[r2SCAN+rVV10] TiP2Se6 (space group Fdd2): zz component of the Ti electric-field-gradient tensor in its principal axis system = -1.79 ×10²¹ V/m², asymmetry parameter of the electric field gradient at Ti = 0.09, magnitude of e²qQ/h at the Ti site = 10.7 MHz, highest Ti NQR frequency = 2.29 MHz, zz component of the P electric-field-gradient tensor in its principal axis system = 0.48 ×10²¹ V/m², asymmetry parameter of the electric field gradient at P = 0.30
[DFT (r2SCAN)] monoclinic PtInGa4 intermetallic (space group P21/m): zz component of the In electric-field-gradient tensor in its principal axis system = 12.4 ×10²¹ V/m², asymmetry parameter of the electric field gradient at In = 0.88, magnitude of e²qQ/h at the In site = 232 MHz, highest In NQR frequency = 36.1 MHz
[r2SCAN+rVV10] monoclinic RbK(OH)Br (space group P21/m): zz component of the H electric-field-gradient tensor in its principal axis system = 4.56 ×10²¹ V/m², asymmetry parameter of the electric field gradient at H = 0.00, magnitude of e²qQ/h at the H site = 0.315 MHz, highest H NQR frequency = 0.237 MHz, zz component of the Br electric-field-gradient tensor in its principal axis system = -1.99 ×10²¹ V/m², asymmetry parameter of the electric field gradient at Br = 0.26
[DFT (r2SCAN)] monoclinic Na2Cd3O4 (sodium cadmium oxide) (space group C2/m): zz component of the Na electric-field-gradient tensor in its principal axis system = -1.80 ×10²¹ V/m², asymmetry parameter of the electric field gradient at Na = 0.03, magnitude of e²qQ/h at the Na site = 4.54 MHz, highest Na NQR frequency = 2.27 MHz